*SiFCH3 → *SiCH3 + *F on the Co/Si-terminated CoSi2(110) facet
functional: r²SCAN+rVV10//rev-vdW-DF2
remark: not checked against measurements
surface reaction energy ΔE, each adsorbate in its own cell: -0.34 eV

elementary step HCOOH* → HCO* + OH* over Ir(111) in the presence of 3.9 preadsorbed CO species per nm², 1.03 nm² cell
functional: rev-vdW-DF2
remark: not checked against measurements
surface reaction energy ΔE, each adsorbate in its own cell: 0.30 eV